* alpha-cristobalite SiO2 (101) surface, single silanol coverage 4.9 /nm², reaction O-Hf(C5H5)(NMe2)2* + NH2 → O-Hf(C5H5)(NMe2)(NMeCH2)* + NH3 (hydrogen abstraction by a radical; following O-H* + HfCp(NMe2)3 → O-Hf(C5H5)(NMe2)2* + HNMe2; the grafted Hf is bonded to one O of the surface), 1.63 nm² surface cell: r2SCAN+rVV10 (remark: not checked against measurements) precursor-state adsorption energy before reaction (negative = bound) -0.20 eV, energy of reaction between isolated reactants and isolated products -0.78 eV, reaction energy ΔE, separated reactants → separated products, at the most favorable site found -0.83 eV, reaction energy ΔE, separated reactants → adsorbed products (before desorption) -1.05 eV, ΔE_des of the gaseous product 0.27 eV
* hydrogen-passivated Si0.5Ge0.5(100)-2×1 surface with a single H bonded to every dimer atom, etch step (*Ge)2(*SiH)Ge(OH) + H2O(g) → (*Ge)(*SiH)Ge(OH)2 + *GeH (H2O breaking the Ge-Ge back bond), 1.22 nm² surface cell: RPBE//r2SCAN+rVV10 (remark: not checked against measurements; one random arrangement of the alloy) adsorption energy of the pre-reaction complex (negative if exothermic) -0.03 eV, ΔE (separated reactants → product) 0.79 eV
* hydrogen-passivated germanium (110) surface outside the reaction site, reaction AsH2C(CH3)3(g) → AsHC(CH3)3* + H* (dissociative adsorption) at two bonded surface atoms (bare Ge and bare Ge), 1.36 nm² surface cell: r2SCAN+rVV10 (remark: not checked against measurements) precursor-state adsorption energy before reaction (negative = bound) -1.09 eV, reaction energy ΔE, separated reactants → product -1.64 eV
* bare (10-10) surface of β-Si3N4, etch step PF3(g) → F (on 1 Si) + PF2 (on 1 N), with the surface's N-Si and N-Si parted (PF3 breaking its P-F bond), 1.32 nm² surface cell: rev-vdW-DF2//r2SCAN+rVV10 (remark: not checked against measurements) adsorption energy of the pre-reaction complex (negative if exothermic) -0.67 eV, ΔE (separated reactants → product) -3.94 eV
* bare Cu(100), etch step SF6(g) → 2 F (each on 2 Cu) + SF4 (on 1 Cu), where the SF4 is held only through its F, with no bond from its S to the surface (SF6 breaking its S-F bond), 1.01 nm² cell: RPBE//r2SCAN+rVV10 (remark: not checked against measurements) adsorption energy of the unreacted molecule (negative = exothermic) 0.18 eV, ΔE_rxn (separated reactants → product) -1.70 eV
* hydrogen-covered silicon (001)-2×1 surface with its in-plane lattice parameter changed by −3.0%, reaction Si2H6(g) + H* → SiH3* + SiH4(g) (exchange with a surface group; the molecule's Si atom gives one of its own H atoms to the leaving group, and takes the surface's) at a surface Si atom, 2.22 nm² surface cell: HSE06-D3(BJ)//r2SCAN+rVV10 (remark: not checked against measurements) precursor-state adsorption energy before reaction (negative = bound) -0.49 eV, energy of reaction between isolated reactants and isolated products -0.38 eV, reaction energy ΔE, separated reactants → adsorbed products (before desorption) -0.60 eV, ΔE_des of the gaseous product 0.22 eV
* H/Si(001)-(2×1), H-covered everywhere but the reaction site, reaction SiH2Cl2(g) → SiH2Cl* + Cl* (dissociative adsorption; SiH2Cl goes to the C atom and Cl to the Si atom) at the two atoms of one dimer (bare Si and bare C), 2.36 nm² surface cell: rev-vdW-DF2//r2SCAN+rVV10 (remark: not checked against measurements) precursor-state adsorption energy before reaction (negative = bound) -0.40 eV, reaction energy ΔE, separated reactants → product -2.17 eV
* bare hexagonal La2O3(0001), reaction Hf(NMe2)4 → Hf(NMe2)3* + NMe2* (dissociative adsorption), 1.20 nm² surface cell: ωB97M-V//r2SCAN+rVV10 (remark: not checked against measurements) precursor-state adsorption energy before reaction (negative = bound) -2.80 eV, reaction energy ΔE, separated reactants → product -1.68 eV, reaction energy relative to the separated reactants, product at the best site found -1.90 eV
* hydroxylated α-Al2O3(0001), with 15.3 bridging OH per nm², reaction O-H* + AlMe2(OiPr) → O-AlMe2* + iPrOH (first ligand exchange), 1.37 nm² supercell: RPBE//r2SCAN+rVV10 (remark: not checked against measurements) energy of adsorption of the unreacted species (exothermic taken as negative) -0.58 eV, E(separated products) − E(separated reactants) -0.03 eV, ΔE_rxn (separated reactants → separated products, best site found) -0.31 eV, ΔE (separated reactants → adsorbed products, before desorption) -0.32 eV, energy required to desorb the gaseous product 0.29 eV
* hydroxylated monoclinic ZrO2(-111), with 4.5 bridging OH per nm², reaction O-H* + SiH2(NEt2)2 → O-SiH2(NEt2)* + HNEt2 (first ligand exchange), 1.33 nm² cell: HSE06-D3(BJ)//r2SCAN+rVV10 (remark: not checked against measurements) precursor-state adsorption energy before reaction (negative = bound) -2.33 eV, energy of reaction between isolated reactants and isolated products -0.83 eV, reaction energy ΔE, separated reactants → separated products, at the most favorable site found -1.54 eV
* clean Si0.75Ge0.25(001)-2×1, strained to the lattice of Si (−1.0%), reaction PH3(g) → PH2* + H* (dissociative adsorption; PH2 goes to the Si atom and H to the Ge atom) at the two atoms of one dimer (bare Si and bare Ge), 2.36 nm² cell: HSE06-D3(BJ)//r2SCAN+rVV10 (remark: not checked against measurements; one random arrangement of the alloy) precursor-state adsorption energy before reaction (negative = bound) -1.41 eV, reaction energy ΔE, separated reactants → product -1.94 eV
* GaN(10-10) with NH2 on every surface Ga and H on every surface N, one per atom, reaction N-H* + HfCl4 → N-HfCl3* + HCl (first ligand exchange), 0.99 nm² surface cell: rev-vdW-DF2//r2SCAN+rVV10 (remark: not checked against measurements) precursor-state adsorption energy before reaction (negative = bound) -2.06 eV, energy of reaction between isolated reactants and isolated products -0.05 eV, reaction energy ΔE, separated reactants → separated products, at the most favorable site found -0.48 eV, reaction energy ΔE, separated reactants → adsorbed products (before desorption) -1.64 eV, ΔE_des of the gaseous product 1.59 eV
* adsorbate-free ZrN(100), etch step *NH + HBr(g) → Br (on 1 Zr) + *NH-H (HBr splitting its H-Br bond; once the site has reacted with 1 HBr), 1.36 nm² surface cell: rev-vdW-DF2//r2SCAN+rVV10 (remark: not checked against measurements) adsorption energy of the unreacted molecule (negative = exothermic) -0.73 eV, ΔE_rxn (separated reactants → product) -1.96 eV
* TiN(111), with a full layer of NH in the places of the next N, reaction N-H* + MoO2Cl2 → N-MoO2Cl* + HCl (first ligand exchange), 0.93 nm² surface cell: r2SCAN+rVV10 (remark: not checked against measurements; the path was followed in a higher electronic state) precursor-state adsorption energy before reaction (negative = bound) -1.14 eV
* bare Co(0001), reaction H2 → H* + H* (dissociative adsorption), 0.84 nm² cell: rev-vdW-DF2//r2SCAN+rVV10 (remark: not checked against measurements) precursor-state adsorption energy before reaction (negative = bound) -0.27 eV, reaction energy ΔE, separated reactants → product -0.98 eV
* bare (101) face of anatase-phase TiO2, reaction Hf(NMe2)4 → Hf(NMe2)3* + NMe2* (dissociative adsorption), 1.16 nm² surface cell: rev-vdW-DF2//r2SCAN+rVV10 (remark: not checked against measurements) precursor-state adsorption energy before reaction (negative = bound) -2.94 eV, reaction energy ΔE, separated reactants → product -2.38 eV, reaction energy relative to the separated reactants, product at the best site found -2.87 eV
* hydroxylated bixbyite In2O3(111) with 3.4 bridging OH/nm², reaction O-H* + SiH(NMe2)3 → O-SiH(NMe2)2* + HNMe2 (first ligand exchange), 1.78 nm² surface cell: HSE06-D3(BJ)//r2SCAN+rVV10 (remark: not checked against measurements) precursor-state adsorption energy before reaction (negative = bound) -1.21 eV, energy of reaction between isolated reactants and isolated products -1.63 eV, reaction energy ΔE, separated reactants → separated products, at the most favorable site found -1.76 eV, reaction energy ΔE, separated reactants → adsorbed products (before desorption) -2.13 eV, ΔE_des of the gaseous product 0.49 eV
* hydroxyl-terminated monoclinic-phase HfO2(001) carrying 7.6 bridging OH groups per nm², etch step HCl(g) → Cl (on 1 Hf) + H (on 1 O) (HCl splitting its H-Cl bond, starting over Hf and O), 1.06 nm² surface cell: HSE06-D3(BJ)//r2SCAN+rVV10 (remark: not checked against measurements) adsorption energy of the unreacted molecule (negative = exothermic) -0.40 eV, ΔE_rxn (separated reactants → product) -1.64 eV